First-principles data

* SnGe3 (P3m1), neutral Sn-on-Ge antisite (site 5 of 6), 32-atom cell, Sn-rich: rev-vdW-DF2 formation energy 0.15 eV
* TiCo3Ni5 (Imm2): SevenNet-0 (machine-learned potential) shear modulus (VRH average) 66.99 GPa, modulus of elasticity (Hill average) 178.5 GPa, highest Γ-point phonon frequency of the simulation cell 264.7 cm^-1, ΔH_mix relative to TiNi8 (I4/mmm) and TiCo8 (I4/mmm) 28.58 meV/atom, Poisson's ratio (Voigt–Reuss–Hill average) 0.332, isotropic aggregate VP 5.565 km/s
* AgNi2Zr2 (P4/mbm, tetragonal): EAM (force field) second-order elastic constant C44 82.92 GPa, Poisson's ratio (Voigt–Reuss–Hill average) 0.379, isotropic aggregate VP 4.710 km/s, S-wave velocity of the polycrystalline material 2.077 km/s, Debye temperature (elastic) 273.6 K
* ScCaSe2 (P4/mmm, tetragonal): MACE-MPA-0 (machine-learned potential) ΔHf -1.74 eV/atom